Calculated properties

formula  space group  method  result  experimental value
Cs3Ag2Pb2Cl9  Cmce, #64  r²SCAN, averaged at 300 K  average effective mass of holes 0.56 m0  -
α-TeO2  P41212  r²SCAN, of the electrons alone, at long wavelengths  index of refraction (n) 2.239; birefringence δ 0.141  refractive index = 2.35, size of the birefringence = 0.16 (paratellurite, single crystal, at 589 nm)